First-principles data

Ir-Rh compound Ir<sub>3</sub>Rh (space group P4/mmm, #123), neutral point defect V<sub>Ir</sub> (next to 12 Ir), 32 atoms/cell
functional: MVS
near-Fermi-level density of states (DOS, window half-width ≈ 0.4 eV): 1.009 states/eV per atom